| crystal | symmetry | system | functional | density of states within about 0.4 eV of the Fermi level [states/eV per atom] |
|---|---|---|---|---|
| Sn4Te5 | P-3m1, #164 | - | rev-vdW-DF2 | 0.522 |
| LiBa3Nb2O9 | P-3m1, #164 | - | HSE03 | 0.547 |
| LaYRu2Zn | Imm2, #44 | point defect Ru_{La}^0, periodic cell with 30 atoms | optB88-vdW | 0.770 |
| Au3Sb2 | R-3m | As substituting for Sb, 1 in 14 | GGA-PBEsol | 0.432 |
| Ca2Pt3CuAs4 | C222 | Pb substituting for As (site 2 of 3), 1 in 12 | optB88-vdW | 0.381 |
| Ba2MgPd4Sb3 | P-4m2 | neutral Pd-on-Sb antisite (4-fold site), 30-atom cell | r²SCAN | 0.501 |
| NbCoB2 | Pnma, #62 | - | vdW-DF2 | 0.544 |
| HfCuAl5 | P4/mmm, #123 | point defect B_{i}^0, periodic cell with 28 atoms | HSE | 0.339 |